With r2SCAN, we obtain for C40 NbSi2 [P6222] a Bader partial charge averaged over Nb sites of 0.90 e and a Bader partial charge averaged over Si sites of -0.45 e. With r2SCAN+rVV10, we obtain for Cs4Y3NpTe8 [R-3m] a magnetic moment per atom of 0.25 μB/atom. Calculations on Np2MnIr3 [R-3m] with r2SCAN yield an ε_1 at 633 nm of -3.8 and an imaginary part of the relative permittivity at 633 nm of 30. With r2SCAN, we obtain for Pt5InAs [P4/mmm] a total DOS at the Fermi energy calculated with SOC of 0.14 per eV per atom. With r2SCAN, we obtain for ordered LaRh2Sn1.5Ge0.5 [P-4m2] a Sn 5s PDOS per atom integrated over occupied states of 1.3, a DOS-weighted average of E − E_F over occupied Sn 5s states of -7.90 eV, a Sn 5p PDOS per atom integrated over occupied states of 2.6, a DOS-weighted average of E − E_F over occupied Sn 5p states of -3.04 eV, a Ge 4s PDOS per atom integrated over occupied states of 1.4 and a DOS-weighted average of E − E_F over occupied Ge 4s states of -8.76 eV. Calculations on LaIr2Zn2B [P4/mmm] with r2SCAN yield a nearest-neighbour Ir–B distance of 2.07 Å, a closest Zn–Zn contact distance of 2.53 Å and a nearest-neighbour La–B distance of 2.87 Å. With r2SCAN+rVV10, we obtain for Na3Ce2VSe6 [C2/m] a product of resistivity and electron mean free path along the least favourable axis of 857 ×10⁻¹⁶ Ω m² and a degree of spin polarization of the current of 100 %. With r2SCAN, we obtain for ordered Ba0.75Ca0.25Au [P4/mmm] a total DOS at the Fermi energy calculated with SOC of 0.70 per eV per atom.